Simulation summary

r2SCAN gives Y2Pt4Ge3Si [P-4m2] an energy of formation of -1.0 eV/atom.
GW (G₀W₀@r2SCAN) predicts that Sr₆SnO₈ [Fm3̄m] has a calculated band gap of 4.6 eV.
r2SCAN gives CaYZn10 [Pmmm] a nearest neighbours (Zn–Zn) of 2.57 Å, a nearest neighbours (Ca–Zn) of 3.04 Å and a nearest neighbours (Y–Zn) of 3.06 Å.
r2SCAN+rVV10 gives NaLiPuBr₆ [P3̄1c] a magnetisation of 0.17 T.
r2SCAN+U gives Na₂MgMnF₆ [P2₁/c] a mean Bader basin volume (Na) of 8.2 Å³, a mean Bader basin volume (Mg) of 4.4 Å³, a mean Bader basin volume (Mn) of 9.8 Å³ and a mean Bader basin volume (F) of 14.7 Å³.
r2SCAN shifted to the HSE06 gap predicts that Na₂Rh₂NpS₆ [C2/m] has a refractive index at 589 nm (perpendicular to the ab plane) of 2.64, a refractive index at 589 nm (nearly perpendicular to the ac plane) of 3.20 and a refractive index at 589 nm (at 5° from a) of 3.22.
r2SCAN gives Hf₂RhAu₆ [C2/m] a states at Fermi level with spin-orbit coupling of 0.35 per eV per atom.
r2SCAN+rVV10 predicts that Tl₂NpGeSe₄ [P2/m] has a hole mass (at 6° from [101]) of 0.32 m_e, a hole mass (along b) of 0.35 m_e and a hole mass (along [10−1]) of 1.8 m_e.